Simulation summary

We ran one-shot HSE06 on r²SCAN+rVV10 orbitals and geometries on a slab model of the monoclinic ZrO2 (001) surface (P21/c, free-standing, 6 cation layers) (with 2 HF taken up on each face per 27 Å² cell) (remark: not checked against measurements; sensitive to the arrangement of H) and found that its ionization energy shift with respect to the bare film (referenced to the bulk band edge, average of both faces) is -0.27 eV.
When a slab model of the monoclinic Hf0.5Zr0.5O2 (001) surface (P21/c, free-standing, 6 cation layers) (Hf and Zr in alternate planes, with 3 H2O taken up on each face per 27 Å² cell) is calculated with one-shot HSE06 on r²SCAN+rVV10 orbitals and geometries (remark: not checked against measurements; some molecules are loosely bound and turn easily; sensitive to the arrangement of H), the ionization energy shift with respect to the bare film (referenced to the bulk band edge, average of both faces) is -1.83 eV.